Simulation summary

Within PBEsol, a free-standing 2D crystal of WReTe4 is found to have an average nearest-neighbour interatomic distance of 2.698 angstrom, a distance between the outermost atomic planes of 4.072 angstrom, an a of 3.347 angstrom, a cell parameter along the b axis of 6.107 angstrom and a mean Re-site bond distance (CN = 6) of 2.742 angstrom. TiGeO4 (R-3m) (in the unit cell of TiTaO4) was studied in PBEsol, where its average nearest-neighbour interatomic distance equals 2.054 angstrom and its mean Ge-site bond distance (CN = 8) equals 2.109 angstrom. Ru3CoSi8 (R-3m) (in the unit cell of CoNi3Si8) was studied in PBE, where its average nearest-neighbour interatomic distance equals 2.311 angstrom and its mean Ru-site bond distance (CN = 8) equals 2.369 angstrom. Within PBEsol, Cd4Co4YLaAs4 (Pm) (in the unit cell of LaYCo4Au4As4) is found to have an average nearest-neighbour interatomic distance of 2.492 angstrom and a mean distance between the Cd site and its first-shell neighbors of 2.845 angstrom. Within PBE, LaCuAsCl (R3m) (on the lattice of LaCuPCl) is found to have an average nearest-neighbour interatomic distance of 2.347 angstrom and a mean distance between the As site and its first-shell neighbors of 2.214 angstrom. Within PBE, ordered Sc0.75In0.25N (Pmmm) (strained +4.5% in shear between [100] and [010]) is found to have an average nearest-neighbour interatomic distance of 2.262 angstrom, a shortest Sc–neighbor distance in the first coordination shell of 2.230 angstrom and a maximum distance from Sc to its first-shell neighbors of 2.291 angstrom. Within PBEsol, Ruddlesden–Popper V2Sr3O7 (+2% axial strain along [001] at fixed cross-section) is found to have an average nearest-neighbour interatomic distance of 2.093 angstrom, a shortest V–neighbor distance in the first coordination shell of 1.898 angstrom and a maximum distance from V to its first-shell neighbors of 2.002 angstrom. AlKF4 (I-4m2) (in the unit cell of KGaF4) was studied in r²SCAN, where its average nearest-neighbour interatomic distance equals 1.877 angstrom and its mean Al-site bond distance (CN = 4) equals 1.698 angstrom. ordered Cd0.25Zn0.75S (P3m1) (strained +4.5% in shear between [0001] and [11-20]) was studied in PBE, where its average nearest-neighbour interatomic distance equals 2.376 angstrom, its shortest Zn–neighbor distance in the first coordination shell equals 2.350 angstrom and its maximum distance from Zn to its first-shell neighbors equals 2.400 angstrom. Within PBE, Ni5B (I4/mmm) (in the unit cell of Pd5B) is found to have an average nearest-neighbour interatomic distance of 2.213 angstrom and a mean distance between the Ni site and its first-shell neighbors of 2.550 angstrom. AlNiCo (Cm) (under biaxial strain of +2% in the (001) plane, other dimensions fixed) was studied in PBE, where its average nearest-neighbour interatomic distance equals 2.460 angstrom, its shortest Co–neighbor distance in the first coordination shell equals 2.439 angstrom and its maximum distance from Co to its first-shell neighbors equals 3.068 angstrom. TcWO6 (P4/mmm) (in the unit cell of ReTcO6) was studied in PBEsol, where its average nearest-neighbour interatomic distance equals 1.858 angstrom and its mean W-site bond distance (CN = 6) equals 1.888 angstrom. Within LDA, LiInO (P4/mmm) (under biaxial strain of +1.6% in the (110) plane, other dimensions fixed) is found to have an average nearest-neighbour interatomic distance of 2.131 angstrom, a shortest Li–neighbor distance in the first coordination shell of 2.072 angstrom and a maximum distance from Li to its first-shell neighbors of 2.106 angstrom. Within PBE, Na2KPS4 (I-42m) (in the unit cell of KAg2PS4) is found to have an average nearest-neighbour interatomic distance of 2.332 angstrom and a mean Na-site bond distance (CN = 4) of 2.622 angstrom. HfSiO4 (C2/m) (on the lattice of HfTiO4) was studied in PBE, where its average nearest-neighbour interatomic distance equals 1.892 angstrom and its mean Si-site bond distance (CN = 6) equals 1.899 angstrom. Within PBE, AlAsO4 (P3121) (on the lattice of AlPO4) is found to have an average nearest-neighbour interatomic distance of 1.712 angstrom and a mean As-site bond distance (CN = 4) of 1.704 angstrom.